{"formula": "Au2K2S4Sn", "sg": "P-1", "xc": "r²SCAN+rVV10", "second-order elastic constant C24 [GPa]": 1.3, "second-order elastic constant C25 [GPa]": -0.2, "second-order elastic constant C26 [GPa]": -0.5, "second-order elastic constant C34 [GPa]": -8.3, "second-order elastic constant C35 [GPa]": 0.7, "second-order elastic constant C36 [GPa]": 2.1}
{"formula": "Al4La3Pd2", "sg": "C2/m", "xc": "r2SCAN", "second-order elastic constant C11 [GPa]": 122, "second-order elastic constant C12 [GPa]": 56.0, "second-order elastic constant C13 [GPa]": 35.2, "second-order elastic constant C22 [GPa]": 128, "second-order elastic constant C23 [GPa]": 51.8, "second-order elastic constant C33 [GPa]": 117}